Relaxed structures from a DFT study of an adlayer of acac on Pt(111)

They can include metastable forms and reference structures, such as a clean host or a free molecule. Learned potentials proposed many of the starting structures, and made any amorphous part.

A slab (C20H28O8Pt76), relaxed in rev-vdW-DF2 with the first 38 atoms held:
132
Lattice="12.1874 0 0 -6.0937 10.5546 0 0 0 27.5" pbc="T T F"
Pt 0 0 6
Pt 4.811 0.555 6
Pt 9.622 1.111 6
Pt 2.245 1.667 6
Pt 7.056 2.222 6
Pt -0.321 2.777 6
Pt 4.49 3.333 6
Pt 9.301 3.889 6
Pt 1.924 4.444 6
Pt 6.735 5 6
Pt -0.641 5.555 6
Pt 4.169 6.111 6
Pt -3.207 6.666 6
Pt 1.604 7.222 6
Pt 6.414 7.777 6
Pt -0.962 8.333 6
Pt 3.849 8.888 6
Pt -3.528 9.444 6
Pt 1.283 9.999 6
Pt 3.207 0.37 8.283
Pt 8.018 0.926 8.283
Pt 0.641 1.481 8.283
Pt 5.452 2.037 8.283
Pt 10.263 2.592 8.283
Pt 2.886 3.148 8.283
Pt 7.697 3.703 8.283
Pt 0.321 4.259 8.283
Pt 5.132 4.814 8.283
Pt -2.245 5.37 8.283
Pt 2.566 5.925 8.283
Pt 7.377 6.481 8.283
Pt 0 7.036 8.283
Pt 4.811 7.592 8.283
Pt -2.566 8.147 8.283
Pt 2.245 8.703 8.283
Pt -5.132 9.258 8.283
Pt -0.321 9.814 8.283
Pt 4.49 10.369 8.283
Pt 6.436 0.751 10.543
Pt 11.232 1.287 10.523
Pt 1.304 2.957 10.539
Pt 6.109 3.485 10.547
Pt 0.963 5.724 10.513
Pt 0.651 8.501 10.504
Pt -1.929 9.626 10.533
Pt 2.9 10.164 10.501
Pt 1.612 0.19 10.571
Pt 3.832 1.851 10.557
Pt 8.65 2.408 10.564
Pt -1.307 4.058 10.555
Pt 3.562 4.641 10.567
Pt 8.359 5.191 10.574
Pt 5.789 6.299 10.557
Pt -1.626 6.841 10.571
Pt 3.237 7.366 10.562
Pt -4.16 7.966 10.628
Pt 5.48 9.071 10.554
Pt 4.861 0.555 12.787
Pt 9.642 1.071 12.785
Pt -0.282 2.787 12.799
Pt 4.506 3.316 12.821
Pt 1.94 4.452 12.819
Pt 6.739 4.947 12.766
Pt -0.578 5.541 12.813
Pt 1.609 7.212 12.817
Pt -0.908 8.342 12.79
Pt 3.806 8.882 12.79
Pt 1.304 9.968 12.79
Pt 6.083 10.525 12.834
Pt 2.272 1.699 12.941
Pt 9.349 3.829 12.892
Pt 6.417 7.735 12.876
Pt -3.5 9.456 12.879
Pt 7.076 2.185 12.991
Pt 4.163 6.096 13.003
Pt -3.138 6.64 12.955
O -0.087 0.366 14.977
C 2.035 1.527 15.018
H 5.587 5.466 15.028
O -3.521 6.616 14.993
O 6.092 7.978 14.954
O -3.286 9.77 15.018
C 7.205 2.283 15.078
O 9.1 3.815 15.059
C 4.665 6.087 15.082
H -1.093 8.006 15.145
C 0.571 1.377 15.333
H 5.777 0.01 15.439
H 6.176 2.435 15.444
H -0.926 6.251 15.356
H 2.425 2.437 15.497
C 5.109 7.424 15.517
C 2.743 0.328 15.575
C 7.733 0.948 15.612
C 8.091 3.356 15.624
H 1.498 5.33 15.678
H 2.171 6.973 15.709
O 8.932 0.754 15.799
C 3.622 5.333 15.845
C -1.318 7.165 15.841
H 0.207 3.388 16.004
C -2.794 7.033 15.992
H 1.013 9.473 15.963
C 0.604 10.489 16.036
C 2.276 5.964 16.131
O 3.862 4.185 16.227
H -1.153 2.228 16.27
C -0.064 2.357 16.277
H 3.75 8.851 16.317
C 4.536 8.165 16.687
H -0.83 7.362 16.803
C 3.318 0.476 16.951
H 3.941 1.385 16.992
C 7.786 3.816 17.018
H 6.764 4.234 17.037
H 6.448 0.126 17.095
H 5.32 8.8 17.121
H 2.101 5.982 17.218
H 7.65 7.078 17.178
C -3.461 7.257 17.195
H 0.325 2.18 17.296
H -2.214 10.141 17.259
H 8.506 4.572 17.354
H 4.102 7.503 17.446
H 2.49 0.644 17.663
H 7.785 2.95 17.701
C -2.893 7.744 18.426
O -1.721 8.136 18.591
H 7.312 7.541 19.373
C -3.841 7.815 19.619
H -3.819 8.832 20.037
H -3.47 7.14 20.404

A slab (C30H42O12Pt76), relaxed in rev-vdW-DF2 with the first 38 atoms held:
160
Lattice="12.1874 0 0 -6.0937 10.5546 0 0 0 27.5" pbc="T T F"
Pt 0 0 6
Pt 4.811 0.555 6
Pt 9.622 1.111 6
Pt 2.245 1.667 6
Pt 7.056 2.222 6
Pt -0.321 2.777 6
Pt 4.49 3.333 6
Pt 9.301 3.889 6
Pt 1.924 4.444 6
Pt 6.735 5 6
Pt -0.641 5.555 6
Pt 4.169 6.111 6
Pt -3.207 6.666 6
Pt 1.604 7.222 6
Pt 6.414 7.777 6
Pt -0.962 8.333 6
Pt 3.849 8.888 6
Pt -3.528 9.444 6
Pt 1.283 9.999 6
Pt 3.207 0.37 8.283
Pt 8.018 0.926 8.283
Pt 0.641 1.481 8.283
Pt 5.452 2.037 8.283
Pt 10.263 2.592 8.283
Pt 2.886 3.148 8.283
Pt 7.697 3.703 8.283
Pt 0.321 4.259 8.283
Pt 5.132 4.814 8.283
Pt -2.245 5.37 8.283
Pt 2.566 5.925 8.283
Pt 7.377 6.481 8.283
Pt 0 7.036 8.283
Pt 4.811 7.592 8.283
Pt -2.566 8.147 8.283
Pt 2.245 8.703 8.283
Pt -5.132 9.258 8.283
Pt -0.321 9.814 8.283
Pt 4.49 10.369 8.283
Pt 8.647 2.417 10.522
Pt 6.081 3.519 10.508
Pt 0.936 5.748 10.501
Pt 5.747 6.308 10.535
Pt 3.212 7.406 10.528
Pt -4.151 7.938 10.539
Pt 0.63 8.549 10.527
Pt 5.454 9.105 10.526
Pt -1.927 9.68 10.543
Pt 2.848 10.193 10.529
Pt 1.588 0.201 10.551
Pt 6.393 0.725 10.603
Pt 11.239 1.289 10.618
Pt 3.839 1.872 10.567
Pt 1.264 2.94 10.579
Pt -1.281 4.053 10.563
Pt 3.529 4.649 10.55
Pt 8.364 5.178 10.571
Pt -1.615 6.843 10.571
Pt 1.565 7.25 12.743
Pt -3.558 9.486 12.749
Pt 9.557 1.11 12.784
Pt 7.02 2.261 12.798
Pt 4.443 3.433 12.82
Pt 1.882 4.482 12.759
Pt 6.719 5.035 12.754
Pt -0.68 5.581 12.841
Pt 6.387 7.809 12.771
Pt -0.991 8.383 12.766
Pt 3.799 8.914 12.777
Pt 2.198 1.72 12.878
Pt 9.248 3.888 12.87
Pt 4.132 6.187 12.93
Pt -3.242 6.739 12.933
Pt 6.011 10.55 12.949
Pt 4.773 0.635 12.99
Pt -0.383 2.79 12.97
Pt 1.231 10.026 12.977
O 4.852 3.476 14.945
H -0.096 7.883 14.917
C 4.734 1.082 15.043
O 2.355 1.606 15.031
C -0.504 2.997 15.045
O 9.32 3.57 15.017
O -0.294 5.39 14.968
O 3.752 6.265 14.979
O -3.209 6.41 14.97
H -1.955 8.859 14.994
O -5.733 10.268 14.964
H 6.277 7.336 15.127
H 1.62 7.397 15.127
H 4 9.134 15.111
O 1.362 10.162 15.073
H 6.379 5.56 15.154
H -3.722 9.079 15.181
H 9.893 0.327 15.263
C 5.421 2.403 15.297
C 0.127 4.308 15.435
H 0.04 2.169 15.523
H 5.272 0.291 15.583
C 10.297 3.102 15.628
C 0.751 7.881 15.63
C 3.378 1.294 15.662
C 6.051 6.436 15.748
C -2.807 8.696 15.68
C 4.198 9.997 15.794
H 7.329 1.703 15.943
C -2.946 7.243 15.947
H 2.154 4.575 16.005
C 4.589 6.385 15.987
C 1.086 9.27 16.002
C 5.662 10.094 15.998
C 6.599 2.48 16.209
H 7.043 3.481 16.171
C 1.186 4.356 16.494
H 0.48 7.29 16.51
H -2.634 9.226 16.624
H 6.615 6.49 16.686
H 3.661 9.845 16.735
H 1.267 3.411 17.042
C 10.137 2.751 17.076
C 3.311 1.298 17.162
H 6.259 2.269 17.241
H 0.982 5.191 17.181
C -2.84 6.719 17.224
C 6.268 9.961 17.24
H 10.322 1.677 17.253
H -2.973 5.639 17.323
C 4.024 6.503 17.251
H 2.938 6.6 17.304
C 1.12 9.668 17.329
H -4.836 9.842 17.253
H 9.134 3.011 17.432
H 7.474 0.152 17.541
H 2.269 1.236 17.5
H 3.74 2.254 17.515
H 3.898 0.481 17.607
H -1.297 3.292 17.674
C 4.732 6.533 18.517
C -2.65 7.467 18.455
O 0.745 7.591 18.493
O -2.506 8.7 18.547
C 0.935 8.819 18.497
C 5.601 9.955 18.528
O 5.953 6.346 18.672
O 4.403 10.247 18.712
H -1.941 5.798 19.637
H 2.848 6.478 19.629
H -4.683 9.914 19.599
C -2.664 6.625 19.715
C 3.877 6.846 19.732
C 6.468 9.566 19.709
H 8.52 6.187 19.843
H 3.817 7.944 19.832
H 6.511 8.464 19.756
C 1.017 9.555 19.822
H 2.001 10.041 19.914
H 0.246 10.341 19.867
H 4.353 6.441 20.633
H -2.417 7.248 20.581
H 0.866 8.851 20.648
H 6.024 9.946 20.638

A slab (C30H42O12Pt76), relaxed in rev-vdW-DF2 with the first 38 atoms held:
160
Lattice="12.1874 0 0 -6.0937 10.5546 0 0 0 27.5" pbc="T T F"
Pt 0 0 6
Pt 4.811 0.555 6
Pt 9.622 1.111 6
Pt 2.245 1.667 6
Pt 7.056 2.222 6
Pt -0.321 2.777 6
Pt 4.49 3.333 6
Pt 9.301 3.889 6
Pt 1.924 4.444 6
Pt 6.735 5 6
Pt -0.641 5.555 6
Pt 4.169 6.111 6
Pt -3.207 6.666 6
Pt 1.604 7.222 6
Pt 6.414 7.777 6
Pt -0.962 8.333 6
Pt 3.849 8.888 6
Pt -3.528 9.444 6
Pt 1.283 9.999 6
Pt 3.207 0.37 8.283
Pt 8.018 0.926 8.283
Pt 0.641 1.481 8.283
Pt 5.452 2.037 8.283
Pt 10.263 2.592 8.283
Pt 2.886 3.148 8.283
Pt 7.697 3.703 8.283
Pt 0.321 4.259 8.283
Pt 5.132 4.814 8.283
Pt -2.245 5.37 8.283
Pt 2.566 5.925 8.283
Pt 7.377 6.481 8.283
Pt 0 7.036 8.283
Pt 4.811 7.592 8.283
Pt -2.566 8.147 8.283
Pt 2.245 8.703 8.283
Pt -5.132 9.258 8.283
Pt -0.321 9.814 8.283
Pt 4.49 10.369 8.283
Pt 11.213 1.304 10.522
Pt 8.647 2.407 10.508
Pt 3.501 4.636 10.501
Pt 8.313 5.195 10.535
Pt 5.777 6.294 10.528
Pt -1.585 6.826 10.539
Pt 3.196 7.437 10.528
Pt -4.167 7.993 10.526
Pt 0.639 8.568 10.543
Pt 5.414 9.081 10.529
Pt 1.618 0.176 10.619
Pt 6.404 0.76 10.567
Pt 3.83 1.828 10.578
Pt 1.285 2.94 10.563
Pt 6.095 3.537 10.55
Pt -1.258 4.066 10.571
Pt 0.951 5.731 10.571
Pt -1.94 9.644 10.551
Pt 2.865 10.168 10.603
Pt 4.13 6.136 12.743
Pt -0.992 8.372 12.749
Pt 9.586 1.147 12.798
Pt 7.008 2.318 12.82
Pt 4.448 3.368 12.759
Pt 9.284 3.921 12.754
Pt 1.885 4.468 12.841
Pt -3.235 6.695 12.771
Pt 1.575 7.27 12.766
Pt 6.365 7.8 12.777
Pt 6.029 10.551 12.784
Pt 4.763 0.606 12.878
Pt -0.373 2.773 12.869
Pt 6.697 5.072 12.929
Pt -0.677 5.625 12.932
Pt -3.61 9.436 12.95
Pt 2.183 1.676 12.97
Pt 3.798 8.912 12.977
Pt 1.245 10.075 12.991
O 7.415 2.36 14.946
H 2.482 6.763 14.915
O 4.92 0.492 15.03
C 2.06 1.88 15.044
O -0.303 2.454 15.017
O 2.27 4.274 14.97
O 6.316 5.149 14.979
O -0.649 5.293 14.968
H 0.626 7.726 14.993
O -3.165 9.151 14.965
C 1.204 10.52 15.043
H -3.347 6.214 15.131
H 4.199 6.282 15.129
H 6.57 8.01 15.109
O 3.928 9.048 15.074
H 8.943 4.439 15.153
H -1.137 7.969 15.189
C 7.984 1.287 15.299
H 6.367 9.757 15.267
C 2.69 3.192 15.437
H 2.604 1.053 15.522
C 0.674 1.984 15.627
C 3.328 6.763 15.63
H 1.742 9.73 15.583
C 5.942 0.176 15.662
C 8.615 5.313 15.749
C -0.225 7.573 15.684
C 6.766 8.87 15.794
H 9.891 0.587 15.946
C -0.382 6.121 15.948
H 4.714 3.459 16.012
C 7.152 5.26 15.988
C 3.655 8.154 16.002
C -3.957 8.968 15.998
C 9.161 1.364 16.212
H 9.605 2.365 16.175
C 3.745 3.239 16.498
H 3.056 6.171 16.509
H -0.04 8.098 16.628
H -3.009 5.364 16.687
H 6.23 8.715 16.735
H 3.826 2.293 17.045
C 0.513 1.628 17.075
C 5.872 0.177 17.162
H 0.706 0.555 17.248
H 8.82 1.153 17.243
H 3.54 4.073 17.187
C -0.29 5.593 17.225
C -3.35 8.828 17.238
H -0.437 4.515 17.32
C 6.586 5.372 17.251
H 5.5 5.471 17.304
C 3.688 8.551 17.33
H -2.266 8.709 17.251
H -0.493 1.88 17.43
H 4.83 0.112 17.498
H 6.298 1.134 17.518
H 3.945 9.59 17.542
H 0.366 9.916 17.606
H 1.261 2.173 17.675
C 7.293 5.392 18.519
C -0.102 6.337 18.458
O 3.316 6.472 18.491
C 3.505 7.701 18.497
C -4.017 8.815 18.527
O 0.053 7.568 18.555
O 8.513 5.199 18.673
O -5.215 9.104 18.713
H 0.559 4.646 19.64
H 5.407 5.34 19.628
H -2.111 8.761 19.594
C -0.14 5.492 19.717
C 6.438 5.702 19.735
C -3.15 8.422 19.706
H -1.156 5.082 19.841
H 6.383 6.799 19.84
H -3.116 7.319 19.755
C 3.589 8.434 19.822
H 4.577 8.915 19.915
H 2.823 9.225 19.868
H 6.911 5.289 20.634
H 0.12 6.107 20.585
H 3.435 7.73 20.647
H -3.589 8.805 20.635

A slab (C30H42O12Pt76), relaxed in rev-vdW-DF2 with the first 38 atoms held:
160
Lattice="12.1874 0 0 -6.0937 10.5546 0 0 0 27.5" pbc="T T F"
Pt 0 0 6
Pt 4.811 0.555 6
Pt 9.622 1.111 6
Pt 2.245 1.667 6
Pt 7.056 2.222 6
Pt -0.321 2.777 6
Pt 4.49 3.333 6
Pt 9.301 3.889 6
Pt 1.924 4.444 6
Pt 6.735 5 6
Pt -0.641 5.555 6
Pt 4.169 6.111 6
Pt -3.207 6.666 6
Pt 1.604 7.222 6
Pt 6.414 7.777 6
Pt -0.962 8.333 6
Pt 3.849 8.888 6
Pt -3.528 9.444 6
Pt 1.283 9.999 6
Pt 3.207 0.37 8.283
Pt 8.018 0.926 8.283
Pt 0.641 1.481 8.283
Pt 5.452 2.037 8.283
Pt 10.263 2.592 8.283
Pt 2.886 3.148 8.283
Pt 7.697 3.703 8.283
Pt 0.321 4.259 8.283
Pt 5.132 4.814 8.283
Pt -2.245 5.37 8.283
Pt 2.566 5.925 8.283
Pt 7.377 6.481 8.283
Pt 0 7.036 8.283
Pt 4.811 7.592 8.283
Pt -2.566 8.147 8.283
Pt 2.245 8.703 8.283
Pt -5.132 9.258 8.283
Pt -0.321 9.814 8.283
Pt 4.49 10.369 8.283
Pt 8.66 2.393 10.526
Pt 3.5 4.633 10.495
Pt 8.313 5.191 10.535
Pt 5.78 6.29 10.528
Pt -1.589 6.825 10.534
Pt 3.2 7.442 10.523
Pt -4.168 7.996 10.527
Pt 0.645 8.566 10.525
Pt 5.421 9.084 10.53
Pt -1.945 9.647 10.55
Pt 1.595 0.181 10.619
Pt 6.406 0.764 10.558
Pt 11.174 1.306 10.579
Pt 3.82 1.823 10.575
Pt 1.267 2.932 10.564
Pt 6.101 3.529 10.552
Pt -1.267 4.065 10.578
Pt 0.947 5.721 10.563
Pt 2.89 10.183 10.608
Pt 4.441 3.364 12.747
Pt 4.127 6.128 12.738
Pt -0.999 8.359 12.737
Pt 6.998 2.361 12.812
Pt 9.28 3.93 12.757
Pt 1.879 4.45 12.833
Pt -3.238 6.702 12.772
Pt 1.571 7.238 12.751
Pt 6.361 7.805 12.777
Pt 6.003 10.552 12.803
Pt 4.788 0.603 12.87
Pt -0.403 2.738 12.89
Pt 6.69 5.091 12.936
Pt -0.682 5.61 12.934
Pt -3.608 9.441 12.944
Pt 1.231 10.001 12.904
Pt 9.469 1.139 13.02
Pt 2.184 1.665 12.963
Pt 3.799 8.897 12.969
O 7.518 2.351 14.811
H 2.452 6.752 14.937
C 1.362 10.52 14.905
O 5.077 0.513 15.013
C 8.279 1.262 14.959
C 2.102 1.878 15.037
O -0.241 2.514 15.028
O 2.303 4.269 14.955
O 6.321 5.152 14.988
O -0.632 5.326 14.976
H 0.602 7.8 14.99
O -3.147 9.219 14.958
H 4.166 6.248 15.115
H -3.35 6.258 15.104
H -1.174 7.992 15.148
H 6.628 8.03 15.112
O 3.977 9 15.061
H 8.95 4.481 15.183
H 6.363 9.766 15.283
C 2.748 3.188 15.407
H 1.897 9.726 15.441
H 2.642 1.049 15.514
C 6.148 0.245 15.589
C 0.726 2.017 15.632
C 3.312 6.74 15.635
C 8.619 5.373 15.749
C -0.259 7.628 15.664
C 6.797 8.89 15.803
H 4.779 3.508 15.942
C -0.375 6.175 15.942
H 10.073 0.606 15.964
C 9.324 1.403 16.039
H 9.8 2.387 15.965
C 7.157 5.313 15.991
C 3.666 8.127 15.996
C -3.93 9.051 16
C 3.83 3.235 16.44
H 3.048 6.154 16.52
H -0.109 8.175 16.603
H -3.006 5.46 16.685
H 6.268 8.715 16.744
H 8.831 1.328 17.026
H 3.954 2.275 16.952
C 6.161 0.3 17.088
C 0.565 1.678 17.083
H 3.61 4.038 17.162
C -0.256 5.661 17.223
C -3.315 8.989 17.242
H 0.68 0.592 17.253
H -0.376 4.581 17.331
H 5.504 5.527 17.307
C 6.592 5.456 17.252
C 3.683 8.549 17.317
H -2.226 8.934 17.254
H 6.583 1.279 17.381
H 5.141 0.226 17.485
H -0.415 2.001 17.453
H 3.937 9.593 17.511
H 0.699 10.066 17.521
H 1.364 2.161 17.671
C -0.065 6.423 18.446
C 7.303 5.54 18.515
O 3.29 6.491 18.506
O 0.078 7.656 18.524
C 3.478 7.72 18.495
C -3.982 8.961 18.531
O 8.531 5.402 18.669
O -5.191 9.207 18.709
H 0.674 4.784 19.647
H 5.421 5.465 19.631
H -2.07 8.941 19.59
C -0.069 5.592 19.714
C 6.444 5.851 19.727
C -3.108 8.603 19.715
H -1.063 5.133 19.841
H 6.371 6.95 19.815
H -3.075 7.502 19.788
C 3.53 8.477 19.808
H 2.726 9.23 19.838
H 4.492 9.006 19.898
H 6.929 5.464 20.631
H 0.158 6.229 20.576
H 3.404 7.78 20.645
H -3.545 9.007 20.637

A slab (C30H42O12Pt76), relaxed in rev-vdW-DF2 with the first 38 atoms held:
160
Lattice="12.1874 0 0 -6.0937 10.5546 0 0 0 27.5" pbc="T T F"
Pt 0 0 6
Pt 4.811 0.555 6
Pt 9.622 1.111 6
Pt 2.245 1.667 6
Pt 7.056 2.222 6
Pt -0.321 2.777 6
Pt 4.49 3.333 6
Pt 9.301 3.889 6
Pt 1.924 4.444 6
Pt 6.735 5 6
Pt -0.641 5.555 6
Pt 4.169 6.111 6
Pt -3.207 6.666 6
Pt 1.604 7.222 6
Pt 6.414 7.777 6
Pt -0.962 8.333 6
Pt 3.849 8.888 6
Pt -3.528 9.444 6
Pt 1.283 9.999 6
Pt 3.207 0.37 8.283
Pt 8.018 0.926 8.283
Pt 0.641 1.481 8.283
Pt 5.452 2.037 8.283
Pt 10.263 2.592 8.283
Pt 2.886 3.148 8.283
Pt 7.697 3.703 8.283
Pt 0.321 4.259 8.283
Pt 5.132 4.814 8.283
Pt -2.245 5.37 8.283
Pt 2.566 5.925 8.283
Pt 7.377 6.481 8.283
Pt 0 7.036 8.283
Pt 4.811 7.592 8.283
Pt -2.566 8.147 8.283
Pt 2.245 8.703 8.283
Pt -5.132 9.258 8.283
Pt -0.321 9.814 8.283
Pt 4.49 10.369 8.283
Pt 3.874 1.845 10.547
Pt 8.697 2.372 10.525
Pt 1.296 2.962 10.539
Pt 6.098 3.506 10.529
Pt -1.267 4.039 10.501
Pt 0.983 5.715 10.52
Pt 5.8 6.291 10.531
Pt -1.62 6.829 10.534
Pt 3.228 7.397 10.488
Pt 0.663 8.523 10.524
Pt 5.487 9.066 10.547
Pt 1.598 0.169 10.554
Pt 6.417 0.701 10.562
Pt 11.238 1.234 10.619
Pt 3.524 4.576 10.581
Pt 8.334 5.171 10.579
Pt -4.149 7.946 10.612
Pt -1.929 9.639 10.563
Pt 2.884 10.203 10.614
Pt 7.119 2.18 12.742
Pt 4.161 6.084 12.747
Pt 1.622 7.163 12.749
Pt 2.269 1.642 12.769
Pt -0.286 2.728 12.798
Pt 9.379 3.833 12.78
Pt 6.766 4.923 12.84
Pt -0.6 5.499 12.778
Pt -0.898 8.285 12.766
Pt 3.89 8.831 12.765
Pt 4.858 0.553 12.868
Pt 4.525 3.304 12.928
Pt -3.116 6.602 12.93
Pt 6.433 7.694 12.862
Pt -3.462 9.389 12.857
Pt 1.353 9.93 12.941
Pt 9.699 1.067 13.008
Pt 1.935 4.405 12.952
Pt -6.006 10.464 13.016
H 1.393 7.347 14.935
O 4.819 0.84 15.02
H 7.496 2.305 15.01
H -0.177 3.102 14.997
C 4.654 3.262 14.994
H 8.751 3.585 15.018
O 1.949 4.785 15.04
O 6.384 4.962 14.957
O -3.423 6.488 14.954
O 5.98 7.766 14.998
H 3.054 8.024 14.992
O -3.425 9.571 14.958
O 1.2 10.082 15.002
O 9.905 1.082 15.114
C -5.781 10.154 15.084
H 1.309 2.149 15.227
H -1.147 8.006 15.215
H 3.615 3.519 15.304
H -0.719 6.273 15.268
H -0.207 0.421 15.593
C 8.273 2.793 15.643
C 5.488 4.378 15.588
C 2.12 7.904 15.576
C 5.767 8.865 15.552
C -4.377 10.027 15.622
C 4.853 1.911 15.651
C 0.637 2.869 15.73
C -1.229 7.083 15.83
C 1.56 9.231 15.931
C 9.303 1.804 16.026
C 1.38 4.119 16.028
C -2.661 6.718 15.995
H 7.832 3.263 16.527
H 2.327 7.303 16.466
H 0.197 2.435 16.633
H 4.066 9.581 16.582
H -0.741 7.24 16.799
C 4.927 8.921 16.782
C 5.23 4.88 16.98
H 5.416 5.961 16.987
C 4.991 1.808 17.14
H 4.562 7.937 17.091
C -4.111 10.328 17.065
H 7.878 6.2 17.2
C -3.274 6.549 17.23
C 1.502 4.615 17.314
H 4.207 4.665 17.318
C 1.374 9.621 17.251
H -3.036 10.266 17.261
H 7.018 0.045 17.407
H 1.574 0.75 17.374
H 4.941 0.753 17.435
C 9.693 1.659 17.352
H 1.932 5.61 17.441
H 5.965 2.213 17.47
H 10.571 1.044 17.555
H 4.202 2.382 17.65
H 5.474 9.396 17.611
H 5.946 4.416 17.68
H -4.603 9.561 17.687
C 1.684 8.853 18.443
C 9.043 2.219 18.519
O 7.957 2.839 18.53
C 1.049 3.958 18.53
C -2.678 6.713 18.54
O 2.369 7.813 18.477
O 0.74 2.754 18.624
O -1.546 7.171 18.775
H 8.394 5.19 19.596
H 0.057 5.489 19.65
H 10.826 2.256 19.748
C 0.956 4.856 19.745
C -3.562 6.264 19.694
H 7.663 6.8 19.678
C 1.084 9.382 19.73
H 0.96 10.474 19.721
C 9.766 1.966 19.827
H 1.806 5.551 19.8
H 0.087 8.921 19.841
H 9.743 0.887 20.057
H 9.272 2.511 20.639
H -3.055 6.453 20.647
H 1.699 9.074 20.585
H 0.883 4.25 20.656

A slab (C40H56O16Pt76), relaxed in rev-vdW-DF2 with the first 38 atoms held:
188
Lattice="12.1874 0 0 -6.0937 10.5546 0 0 0 27.5" pbc="T T F"
Pt 0 0 6
Pt 4.811 0.555 6
Pt 9.622 1.111 6
Pt 2.245 1.667 6
Pt 7.056 2.222 6
Pt -0.321 2.777 6
Pt 4.49 3.333 6
Pt 9.301 3.889 6
Pt 1.924 4.444 6
Pt 6.735 5 6
Pt -0.641 5.555 6
Pt 4.169 6.111 6
Pt -3.207 6.666 6
Pt 1.604 7.222 6
Pt 6.414 7.777 6
Pt -0.962 8.333 6
Pt 3.849 8.888 6
Pt -3.528 9.444 6
Pt 1.283 9.999 6
Pt 3.207 0.37 8.283
Pt 8.018 0.926 8.283
Pt 0.641 1.481 8.283
Pt 5.452 2.037 8.283
Pt 10.263 2.592 8.283
Pt 2.886 3.148 8.283
Pt 7.697 3.703 8.283
Pt 0.321 4.259 8.283
Pt 5.132 4.814 8.283
Pt -2.245 5.37 8.283
Pt 2.566 5.925 8.283
Pt 7.377 6.481 8.283
Pt 0 7.036 8.283
Pt 4.811 7.592 8.283
Pt -2.566 8.147 8.283
Pt 2.245 8.703 8.283
Pt -5.132 9.258 8.283
Pt -0.321 9.814 8.283
Pt 4.49 10.369 8.283
Pt 1.605 0.17 10.532
Pt 11.241 1.262 10.52
Pt 8.671 2.415 10.522
Pt 1.291 2.95 10.49
Pt 6.096 3.517 10.531
Pt -1.3 4.057 10.534
Pt 3.547 4.609 10.509
Pt 0.971 5.744 10.513
Pt 5.788 6.311 10.533
Pt -1.614 6.859 10.53
Pt -1.911 9.638 10.533
Pt 2.882 10.169 10.537
Pt 6.437 0.694 10.577
Pt 3.894 1.839 10.552
Pt 8.374 5.182 10.606
Pt 3.197 7.395 10.551
Pt -4.168 7.922 10.628
Pt 0.677 8.502 10.585
Pt 5.499 9.074 10.599
Pt -0.606 5.528 12.747
Pt 9.66 1.088 12.754
Pt 2.277 1.664 12.776
Pt 7.08 2.216 12.765
Pt -0.28 2.766 12.756
Pt 1.929 4.404 12.763
Pt 6.743 4.95 12.787
Pt 4.198 6.076 12.775
Pt -0.902 8.329 12.771
Pt 3.89 8.854 12.778
Pt -3.472 9.48 12.788
Pt 4.863 0.576 12.914
Pt 4.462 3.337 12.883
Pt 9.332 3.846 12.926
Pt 1.657 7.14 12.945
Pt -6.035 10.549 12.93
Pt -3.118 6.708 12.958
Pt 6.445 7.704 12.955
Pt 1.344 9.966 12.952
H 7.225 5.412 14.843
H -1.875 8.869 14.796
O -0.068 0.535 14.942
H 7.11 1.677 14.912
H 3.685 6.258 14.931
H -4.248 9.342 14.923
O 9.01 3.588 14.966
O -3.06 6.537 15.027
O 1.172 6.794 14.984
O 6.209 7.874 14.998
H 3.936 9.551 14.99
O 1.153 9.714 15.013
H 9.457 0.683 15.083
H -0.47 3.184 15.1
H -0.84 4.938 15.085
O 4.752 0.715 15.246
O 4.378 3.522 15.22
H 1.849 4.081 15.222
H -0.51 7.839 15.386
H 1.901 2.342 15.48
H 5.598 5.097 15.533
H 2.772 0.133 15.649
C -0.913 4.014 15.697
C 6.567 5.573 15.724
C -1.491 8.275 15.65
C 3.414 10.281 15.652
C -4.166 10 15.81
C 6.726 1.908 15.922
C 3.385 6.64 15.934
C 0.675 0.219 15.979
H 6.676 2.996 16.038
C 2.133 3.311 15.968
C 9.855 3.692 15.96
C 1.91 6.623 16.046
C 6.355 7.018 15.979
C -2.447 7.198 15.972
H 3.761 7.67 16.022
C 2.05 9.806 15.959
C 5.389 1.321 16.12
C 3.589 3.359 16.168
H -1.331 8.942 16.503
H -0.36 4.133 16.633
H 7.024 5.08 16.589
H 4.014 10.404 16.557
H 7.418 1.539 16.692
H 3.857 6.074 16.744
H -3.937 9.403 16.701
H 1.565 3.378 16.899
C 0.252 0.691 17.216
H -0.653 1.301 17.245
C 9.363 3.485 17.245
H 0.166 6.402 17.264
C 1.256 6.434 17.267
C -2.753 6.828 17.285
C 6.194 7.533 17.261
H 5.942 8.593 17.342
C 1.64 9.494 17.257
H 8.302 3.281 17.36
H -3.487 6.038 17.421
H 0.598 9.207 17.405
H 3.751 0.941 17.473
C 4.67 1.549 17.452
C 4.264 3.081 17.512
H 5.191 3.676 17.562
C 2.477 9.551 18.447
O 3.702 9.762 18.448
C 0.885 0.397 18.49
C 10.111 3.547 18.483
C 1.925 6.303 18.55
C 6.232 6.781 18.498
C -2.179 7.391 18.48
O -1.253 8.234 18.504
O -0.861 3.793 18.582
O 6.45 5.555 18.582
O -4.126 10.345 18.614
C 5.507 1.262 18.727
O 3.155 6.434 18.704
O 6.655 1.663 18.821
C 3.454 3.294 18.813
O 2.272 3.008 18.873
H -1.344 10.008 19.509
H 0.595 5.011 19.631
H 11.327 0.388 19.734
C 0.137 0.855 19.718
H 0.002 1.947 19.676
C 9.307 3.252 19.735
H 8.329 3.754 19.713
C 1.05 6.008 19.742
H -3.603 6.252 19.699
C 6 7.601 19.745
H 5.044 8.139 19.657
H 0.771 8.951 19.683
C 4.798 0.519 19.808
H 9.105 2.17 19.782
H 0.227 6.736 19.792
C -2.719 6.891 19.803
H 6.792 8.363 19.838
C 1.787 9.349 19.78
H 3.746 0.828 19.899
H 4.17 4.93 19.907
H 5.27 3.554 19.995
C 4.209 3.83 19.993
H -1.926 6.318 20.31
H 1.739 10.33 20.278
H -2.955 7.76 20.436
H 2.403 8.684 20.4
H 0.701 0.581 20.618
H 9.88 3.551 20.621
H 5.999 6.952 20.629
H 1.65 6.054 20.659
H 5.341 0.619 20.755
H 3.702 3.524 20.917
